HSE06-D3(BJ)//r2SCAN+rVV10 gives H2 adsorbed on methylated amorphous SiO2 (a model of SiOCH), with 2.8 Si-CH3 and 1.4 OH per nm², carrying the product of O-H* + Ru(cymene)(chd) → O-Ru(cymene)(chd·H)* (supercell area of 1.45 nm²) (remark: not checked against measurements; one patch of a glass that a learned potential made; the slab may have a lower form) an adsorption energy for molecular (undissociated) adsorption, negative if favourable of -0.09 eV.
HSE06-D3(BJ)//r2SCAN+rVV10 predicts that tricarbonyl(trimethylenemethane)ruthenium adsorbed on a full inhibitor layer of butanethiol (bound by BuSH + OH* → C4H9S* + H2O; 3.1 per nm²) on amorphous Ta2O5 with 4.7 OH per nm² (1.27 nm² cell) (remark: not checked against measurements; one patch of a glass that a learned potential made; the slab has a lower form) has an adsorption energy for molecular (undissociated) adsorption, negative if favourable of -0.68 eV.
rev-vdW-DF2//r2SCAN+rVV10 gives Mo(CO)6 adsorbed on a full inhibitor layer of 1-hexyne (bound by BuCCH → C6H9* + ½ H2; 5.4 per nm²) on bare W(110) (1.48 nm² cell) (remark: not checked against measurements) an adsorption energy for molecular (undissociated) adsorption, negative if favourable of -0.33 eV.
r2SCAN+rVV10 gives bis(ethylcyclopentadienyl)ruthenium adsorbed on a full inhibitor layer of 3-hexyne (bound by hexyne → C6H9* + ½ H2; 2.8 per nm²), less one molecule per cell, on bare TiN(100) slab (supercell area of 1.78 nm²) (remark: not checked against measurements; its electronic state is in doubt) an adsorption energy for molecular (undissociated) adsorption, negative if favourable of -1.06 eV.
r2SCAN+rVV10 gives tricarbonyl(trimethylenemethane)ruthenium adsorbed on a full inhibitor layer of bis(dimethylamino)dimethylsilane (bound by SiMe2(NMe2)2 + H* → SiC4H12N* + C2H7N; 2.0 per nm²), less one molecule per cell, on β-Si3N4(0001) with 6.0 × 10¹⁴ cm⁻² OH and 6.0 × 10¹⁴ cm⁻² NH (supercell area of 1.50 nm²) (remark: not checked against measurements; the slab has a lower form) an adsorption energy for molecular (undissociated) adsorption, negative if favourable of -0.70 eV.
HSE06-D3(BJ)//r2SCAN+rVV10 predicts that pyrrole adsorbed on amorphous Al2O3 surface with an OH density of 7.2 nm⁻² (supercell area of 1.11 nm²) (remark: not checked against measurements; includes a surface proton's move; one patch of a glass that a learned potential made; the slab has a lower form) has an adsorption energy for molecular (undissociated) adsorption, negative if favourable of -1.08 eV.
r2SCAN+rVV10 predicts that tricarbonyl(trimethylenemethane)ruthenium adsorbed on a full inhibitor layer of butylphosphonic acid (bound by BuPO3H2 + OH* → PC4H10O3* + H2O; 3.4 per nm²), less one molecule per cell, on amorphous TiO2 surface with an OH density of 4.1 nm⁻² (supercell area of 1.46 nm²) (remark: not checked against measurements; a better pose may have been missed; one patch of a glass that a learned potential made; the reference layer relaxed to a lower form) has an adsorption energy for molecular (undissociated) adsorption, negative if favourable of -0.54 eV.
r2SCAN+rVV10 predicts that tetrakis(dimethylamido)hafnium adsorbed on a full inhibitor layer of hexanethiol (bound by HexSH → C6H13S* + ½ H2; 5.7 per nm²) on clean Ru(0001) surface (supercell area of 1.57 nm²) (remark: not checked against measurements) has an adsorption energy for molecular (undissociated) adsorption, negative if favourable of -0.49 eV.